Relaxed structures from a DFT study of W(CH3)(CH) adsorbed on W(110)

They can include metastable forms and reference structures, such as a clean host or a free molecule. Learned potentials proposed many of the starting structures, and made any amorphous part.

A slab (C2H4W65), relaxed in rev-vdW-DF2 with the first 32 atoms held:
71
Lattice="10.9878 0 0 -3.6626 10.3594 0 0 0 25" pbc="T T F"
W 0 0 6
W 2.747 0 6
W 5.494 0 6
W 8.241 0 6
W -0.916 2.59 6
W 1.831 2.59 6
W 4.578 2.59 6
W 7.325 2.59 6
W -1.831 5.18 6
W 0.916 5.18 6
W 3.663 5.18 6
W 6.41 5.18 6
W -2.747 7.769 6
W 0 7.769 6
W 2.747 7.769 6
W 5.494 7.769 6
W 0.916 1.295 8.243
W 3.663 1.295 8.243
W 6.41 1.295 8.243
W 9.156 1.295 8.243
W 0 3.885 8.243
W 2.747 3.885 8.243
W 5.494 3.885 8.243
W 8.241 3.885 8.243
W -0.916 6.475 8.243
W 1.831 6.475 8.243
W 4.578 6.475 8.243
W 7.325 6.475 8.243
W -1.831 9.064 8.243
W 0.916 9.064 8.243
W 3.663 9.064 8.243
W 6.41 9.064 8.243
W 0.016 -0.001 10.495
W 5.506 -0.001 10.499
W 8.261 0.021 10.462
W -0.916 2.591 10.496
W 1.842 2.579 10.488
W 4.573 2.588 10.5
W 7.322 2.595 10.489
W 0.903 5.146 10.461
W 3.655 5.176 10.506
W 6.399 5.185 10.495
W 9.146 5.181 10.484
W -2.748 7.771 10.486
W -0.011 7.777 10.479
W 2.75 7.766 10.483
W 5.504 7.781 10.482
W -0.899 10.353 10.5
W 9.165 1.281 12.638
W -0.014 3.872 12.633
W 1.702 6.447 12.613
W 0.947 1.308 12.657
W 3.681 1.291 12.669
W 6.406 1.304 12.661
W 2.761 3.938 12.739
W 5.536 3.86 12.665
W 8.236 3.883 12.658
W -0.956 6.483 12.652
W 4.617 6.46 12.735
W 7.312 6.467 12.666
W -1.803 9.063 12.663
W 3.69 9.065 12.679
W 6.433 9.06 12.659
W 0.954 9.02 12.765
C 3.068 5.67 14.128
W 2.852 7.716 14.618
H 3.048 5.086 15.073
C 2.899 8.581 16.554
H 3.341 9.589 16.575
H 1.885 8.628 16.99
H 3.518 7.918 17.189

A slab (C2H4W65), relaxed in rev-vdW-DF2 with the first 32 atoms held:
71
Lattice="10.9878 0 0 -3.6626 10.3594 0 0 0 25" pbc="T T F"
W 0 0 6
W 2.747 0 6
W 5.494 0 6
W 8.241 0 6
W -0.916 2.59 6
W 1.831 2.59 6
W 4.578 2.59 6
W 7.325 2.59 6
W -1.831 5.18 6
W 0.916 5.18 6
W 3.663 5.18 6
W 6.41 5.18 6
W -2.747 7.769 6
W 0 7.769 6
W 2.747 7.769 6
W 5.494 7.769 6
W 0.916 1.295 8.243
W 3.663 1.295 8.243
W 6.41 1.295 8.243
W 9.156 1.295 8.243
W 0 3.885 8.243
W 2.747 3.885 8.243
W 5.494 3.885 8.243
W 8.241 3.885 8.243
W -0.916 6.475 8.243
W 1.831 6.475 8.243
W 4.578 6.475 8.243
W 7.325 6.475 8.243
W -1.831 9.064 8.243
W 0.916 9.064 8.243
W 3.663 9.064 8.243
W 6.41 9.064 8.243
W 5.49 -0.001 10.494
W 8.271 0.024 10.455
W -0.914 2.592 10.496
W 1.834 2.577 10.492
W 4.575 2.588 10.488
W 7.319 2.594 10.487
W 0.907 5.159 10.465
W 3.655 5.168 10.478
W 6.405 5.185 10.492
W 9.153 5.18 10.49
W -2.75 7.777 10.498
W 0.007 7.761 10.502
W 2.74 7.769 10.487
W 5.487 7.78 10.506
W -0.904 10.348 10.499
W -3.653 10.354 10.483
W 9.158 1.304 12.631
W 0.017 3.885 12.639
W 3.63 9.166 12.646
W 0.912 1.264 12.653
W 3.668 1.298 12.656
W 6.401 1.334 12.652
W 2.767 3.882 12.657
W 5.498 3.904 12.666
W 8.246 3.882 12.668
W 4.635 6.434 12.729
W 7.363 6.432 12.66
W -0.909 6.463 12.654
W 1.854 6.469 12.694
W -1.847 9.046 12.655
W 6.37 9.034 12.729
W 0.886 9.074 12.815
C 4.874 8.074 14.136
W 2.797 7.861 14.586
H 0.165 9.426 14.814
H 5.486 8.409 15.006
C 1.087 8.958 15.305
H 0.629 8.154 15.92
H 1.476 9.769 15.946

A slab (C2H4W65), relaxed in rev-vdW-DF2 with the first 32 atoms held:
71
Lattice="10.9878 0 0 -3.6626 10.3594 0 0 0 25" pbc="T T F"
W 0 0 6
W 2.747 0 6
W 5.494 0 6
W 8.241 0 6
W -0.916 2.59 6
W 1.831 2.59 6
W 4.578 2.59 6
W 7.325 2.59 6
W -1.831 5.18 6
W 0.916 5.18 6
W 3.663 5.18 6
W 6.41 5.18 6
W -2.747 7.769 6
W 0 7.769 6
W 2.747 7.769 6
W 5.494 7.769 6
W 0.916 1.295 8.243
W 3.663 1.295 8.243
W 6.41 1.295 8.243
W 9.156 1.295 8.243
W 0 3.885 8.243
W 2.747 3.885 8.243
W 5.494 3.885 8.243
W 8.241 3.885 8.243
W -0.916 6.475 8.243
W 1.831 6.475 8.243
W 4.578 6.475 8.243
W 7.325 6.475 8.243
W -1.831 9.064 8.243
W 0.916 9.064 8.243
W 3.663 9.064 8.243
W 6.41 9.064 8.243
W 0.026 0.02 10.453
W -0.917 2.593 10.483
W 1.835 2.597 10.495
W 4.574 2.578 10.497
W 7.325 2.583 10.483
W -1.824 5.178 10.482
W 0.92 5.184 10.491
W 3.661 5.173 10.483
W 6.389 5.152 10.461
W 5.488 7.747 10.498
W -2.752 7.796 10.491
W -0.012 7.779 10.505
W 2.755 7.759 10.506
W -0.908 10.355 10.497
W 1.831 10.353 10.491
W 4.578 10.354 10.49
W 0.909 1.297 12.624
W 5.508 3.889 12.643
W 7.37 6.382 12.648
W 3.657 1.287 12.655
W 6.41 1.281 12.659
W 9.139 1.341 12.661
W 8.264 3.85 12.667
W 0.015 3.885 12.662
W 2.775 3.909 12.652
W -0.894 6.428 12.658
W 1.84 6.483 12.662
W 0.902 9.058 12.657
W 3.638 9.084 12.713
W 6.393 9.162 12.666
W 4.619 6.507 12.776
W -1.875 9.028 12.819
C 4.999 8.177 14.188
W 7.017 7.803 14.626
H -1.183 9.133 14.851
H 4.446 8.683 15.017
C -2.158 8.769 15.322
H -1.795 7.913 15.937
H -2.45 9.608 15.975
